rev-vdW-DF2 run on cyclo[C(CH3)CH2CH2CHCH] adsorbed on Ir(111) finished: shortest bond from adsorbate C to surface Ir = 2.13 Å, longest C-C bond length within the adsorbate = 1.54 Å
rev-vdW-DF2 run on cyclo-CCCH2CHCCCHCH adsorbed on the Al/Ir-terminated IrAl(110) surface finished: shortest bond from adsorbate C to surface Ir = 2.10 Å, shortest bond from adsorbate C to surface Al = 2.22 Å, longest C-C bond length within the adsorbate = 1.54 Å
rev-vdW-DF2 run on CH2OH adsorbed on Si-terminated IrSi(011) (axes b < a < c) finished: shortest bond from adsorbate C to surface Ir = 2.10 Å, shortest bond from adsorbate O to surface Si = 1.86 Å, longest C-H bond length within the adsorbate = 1.10 Å, C-O bond length within the adsorbate = 1.56 Å, O-H bond length within the adsorbate = 0.98 Å